Computed values

[the RPA on a reaction (on r2SCAN's orbitals)] chalcopyrite copper gallium sulfide: reaction energy ΔE for decomposition releasing solid S in the random-phase approximation = 1.30 eV per S atom
[the RPA on a reaction (on r2SCAN's orbitals)] tetragonal RbNaS (P4/nmm): reaction energy ΔE for decomposition releasing solid S in the random-phase approximation = 3.95 eV per S atom
[the RPA on a reaction (on r2SCAN's orbitals, with some energies from r2SCAN)] monoclinic Ag₂SiS₃ (P2₁/c) (remark: with the correction of another form of a product): reaction energy ΔE for decomposition releasing solid S in the random-phase approximation = 0.44 eV per S atom